A C atom (in C6H6N; bonded to H and 2 C; one of 5 alike) of reacted aniline (split into C7H9N (with CH3 from the slab, with no bond to the surface) and H (on O)) on low-cristobalite SiO2(101) covered with OCH3 at an areal density of 4.9 nm⁻² (at a coverage of 0.61/nm²) was studied in PBEsol ΔSCF on r2SCAN+rVV10 geometries (remark: its lab check passed, but had no case like this; other products may be lower), where its C 1s binding energy (referenced to the vacuum level of the adsorbate-free surface, calibrated to one measured line) equals 289.14 eV.